First-principles data

Task: estimate the HSE06 hybrid DFT result for a 2D sheet of yttrium(III) iodide.
Answer: valence band maximum below the vacuum level 6.38 eV